Calculated properties

InGaZnO4 in a low-density amorphous state at 5.53 g/cm³, In atom (bonded to 5 O; to 6 O without the defect; 2.43 Å from the defect) at an O vacancy holding two H (charge 0; as two H on metals; the missing O was bonded to 3 In and 1 Ga; nearest metals Ga at 1.9 Å, In at 2.3 Å, In at 2.4 Å, In at 2.8 Å and In at 3.6 Å) by HSE06 on r2SCAN geometries (remark: such values missed their lab check, which had only other elements; a learned potential made the glass; includes a lasting rearrangement of the glass) → ¹¹⁵In C_Q -278 MHz